TiPd₂Zn in P4/mmm by r²SCAN -> basal-plane ρλ 8.763 10⁻¹⁶ Ω m², ρ0λ along c 22.08 10⁻¹⁶ Ω m²
Mn₂CdZnO₄ in I4̄2m by TASK (remark: not the ground state) -> density of states N(E) averaged over approximately EF ± 0.2 eV 0.049 states/eV per atom, near-EF spin polarization 100 %, max. atomic spin moment ms 4.530 Bohr magnetons
ZnCdSn₃O₈ in Cm, [010] axis strained by +1.5%, remaining dimensions unchanged by PBEsol+D3(BJ) -> theoretical VBM–CBM gap 1.09 eV
CsZn₄Bi₃ in P4/mmm by r2SCAN+SOC -> atomic volume 30.0 Å³/atom